First-principles data

With r2SCAN+rVV10, we obtain for a 5-layer stack of WSe2 in AbA BcB CbC BcB CbC stacking (sites lettered from the bottom, anions in capitals) (remark: not checked against measurements) a conduction band minimum relative to the vacuum above (at 0.53 of the way from Γ to K) of -3.850 eV, a share of the conduction band minimum on layer 1 from the bottom of 8 %, a share of the conduction band minimum on layer 2 from the bottom of 22 %, a share of the conduction band minimum on layer 3 from the bottom of 34 %, a share of the conduction band minimum on layer 4 from the bottom of 27 % and a share of the conduction band minimum on layer 5 from the bottom of 10 %.